When BiAgSe2 in P4/mmm, no. 123 is calculated with revPBE+D3(BJ), the average DOS within approximately ±0.2 eV of the Fermi level is 0.270 states/eV per atom.
We ran HSE06@PBE on SnLi4S3O in Cmc2_1, no. 36 and found that its theoretical E_gap is 2.75 eV.
When an atomically thin sheet of CrPSe4 is calculated with DFT-PBEsol, the lattice parameter a is 7.469 Å, the b-axis length is 11.47 Å, the mean nearest-neighbor separation is 2.268 Å, the vertical height h between the lowest and highest atoms is 3.810 Å, the shortest P–neighbor distance in the first coordination shell is 2.197 Å and the longest P–neighbour distance in the first coordination sphere is 2.277 Å.
We ran HSE06@PBE on orthorhombic ZnSiN2 (-1.5% uniaxial strain along [010]) and found that its theoretical minimum direct band gap is 5.017 eV.